DFT results

Crystal	Space group	Case	Method	Remark	Defect formation energy [eV]
AgSnBi	R-3m	neutral Ag-on-Sn antisite, 24-atom cell, from the pure elements	HSE06 hybrid DFT	doubtful: it includes the strain energy of another functional's geometry	0.43
NbNi<sub>2</sub>Sn	No. 225	Sn<sub>Nb</sub> (q = 0), 32-atom supercell, elemental reference states	HSE06 hybrid DFT	doubtful: it includes the strain energy of another functional's geometry	1.25
LaYCN<sub>2</sub>O<sub>2</sub>	No. 156	Vac<sub>O</sub> (q = 0) (next to 1 La and 3 Y), 28-atom supercell, elemental reference states	r2SCAN meta-GGA	-	6.87
LaRuCoB<sub>2</sub>	No. 119	La<sub>Co</sub> (q = 0), 25-atom supercell, elemental reference states	r2SCAN meta-GGA	-	5.18
Ca<sub>6</sub>InO<sub>8</sub>	No. 225	Vac<sub>Ca</sub> (q = 0), 30-atom supercell, elemental reference states	HSE06 hybrid DFT	doubtful: it includes the strain energy of another functional's geometry	10.64
Zr<sub>4</sub>Ti<sub>3</sub>N<sub>7</sub>	No. 2	Vac<sub>Ti</sub> (q = 0) (site 2 of 2), 28-atom supercell, elemental reference states	DFT (PBEsol)	-	3.56
TaW<sub>3</sub>S<sub>2</sub>Se<sub>6</sub>	No. 187	S<sub>i</sub> (q = 0), 48-atom supercell, elemental reference states	rVV10	-	1.63
TiCu<sub>2</sub>Al	No. 194	Vac<sub>Cu</sub> (q = 0), 32-atom supercell, elemental reference states	HSE06 hybrid DFT	doubtful: it includes the strain energy of another functional's geometry	1.41